The (001) surface of Ti3MoRh [Cmcm] (4.4 Å film) was studied in r²SCAN+SOC, where its vacuum work function equals 4.29 eV. Within r²SCAN, the (110) surface of MnAu2Sn6 [Immm] (11.1 Å film) is found to have a vacuum work function of 4.36 eV. a (100)-oriented YCo2BGe surface [#107] (film thickness 5.6 Å) was studied in r²SCAN, where its vacuum work function equals 4.15 eV. Within HSE06, a (100)-oriented MgZrSb surface [#129] (film thickness 10.8 Å) is found to have a vacuum work function of 3.97 eV. a (001)-oriented Co4Ni surface [#12] (film thickness 10.5 Å) was studied in GGA-PBEsol, where its vacuum work function equals 4.63 eV. The (110) surface of La2Ni [C2/m] (14.0 Å film) was studied in HISS (remark: doubtful: the cells may differ in a second way, such as a distortion that only some of them made, so their differences needn't come from the stated change), where its vacuum work function equals 2.81 eV. Within HSE06, a (110)-oriented VPtGa surface [#107] (film thickness 9.8 Å) is found to have a vacuum work function of 4.39 eV. Within HSE06, a (11-20)-oriented Ni2AuSn2 surface [#156] (film thickness 6.4 Å) is found to have a vacuum work function of 4.54 eV. Within MS0, a (100)-oriented ThAu2Si2 surface [#139] (film thickness 8.6 Å) is found to have a vacuum work function of 4.40 eV. Within HSE06, a (010) slab of TiW2NbO8 (~10 Å thick, indexed on the ordered crystal's axes, outermost O replaced by Se) is found to have a vacuum work function of 4.55 eV. a (10-10)-oriented Sc3RhCu2 surface [#164] (film thickness 11.8 Å) was studied in GGA-PBEsol, where its vacuum work function equals 3.42 eV. A (001) slab of TaNb2 (≈10 Å thick, Nb → V substitution at the outermost Nb sites) was studied in LDA, where its vacuum work function equals 3.84 eV. Within HSE06, a (100)-oriented VPd2NiGe2 surface [#11] (film thickness 6.2 Å) is found to have a vacuum work function of 4.65 eV. Within r²SCAN+SOC, the (001) surface of Pb8Te [I4/mmm] (7.5 Å film) is found to have a vacuum work function of 3.93 eV. a (001)-oriented Ba2P surface [#227] (film thickness 16.4 Å) was studied in WC, where its vacuum work function equals 0.66 eV. Within HSE03+SOC, a (001)-oriented Sc2GeTe4 surface [#2] (film thickness 6.4 Å) (remark: doubtful) is found to have a vacuum work function of 5.64 eV. Within WC, a (11-20)-oriented AlNbC2 surface [#166] (film thickness 6.2 Å) is found to have a vacuum work function of 4.21 eV. Within HSE06, a (100) slab of CaPdNiP2 (≈8 Å thick, Ca → La substitution at the outermost Ca sites) is found to have a vacuum work function of 3.58 eV. a (11-20)-oriented BaLa2Co surface [#160] (film thickness 6.1 Å) was studied in GGA-PBEsol, where its vacuum work function equals 2.33 eV. The (100) surface of WGe2 [Pnma] (12.7 Å film) was studied in r²SCAN, where its vacuum work function equals 4.99 eV. Within r²SCAN, the (100) surface of IrSn4 [P4/nbm] (9.5 Å film) is found to have a vacuum work function of 4.33 eV. a (101)-oriented ThCr2Si2-type NdCo2P2 surface (film thickness 3.5 Å) was studied in GGA-PBEsol, where its vacuum work function equals 4.85 eV. a (11-20)-oriented Nb2WTiC4 surface [#160] (film thickness 4.6 Å) was studied in r²SCAN, where its vacuum work function equals 4.10 eV. Within r²SCAN, the (0001) surface of Au2Bi3 [P63/mmc] (20.0 Å film) is found to have a vacuum work function of 4.23 eV. a (100)-oriented MnAlSi surface [#129] (film thickness 9.5 Å) was studied in HSE06 (remark: doubtful), where its vacuum work function equals 4.59 eV. Within r²SCAN, a (010)-oriented Hf3P surface [#63] (film thickness 5.1 Å) is found to have a vacuum work function of 4.06 eV. Within r²SCAN+SOC, the (11-20) surface of Hf4InC2Sb [P-6m2] (5.0 Å film) is found to have a vacuum work function of 3.83 eV. Within rev-vdW-DF2, a (100)-oriented Ti3Ta surface [#44] (film thickness 4.2 Å) is found to have a vacuum work function of 3.58 eV. The (0001) surface of Pt3Al2 [P63/mmc] (6.5 Å film) was studied in r²SCAN, where its vacuum work function equals 4.80 eV. Within GGA-PBEsol, a (110)-oriented Ti3MoRu2 surface [#123] (film thickness 8.7 Å) is found to have a vacuum work function of 4.53 eV. Within vdW-DF-cx, a (110) film of MnPtCuAl (about 11 Å thick, with In for the outermost Al) is found to have a vacuum work function of 4.36 eV. a (110)-oriented IrSnSe surface [#14] (film thickness 8.6 Å) was studied in HSE06, where its vacuum work function equals 5.30 eV.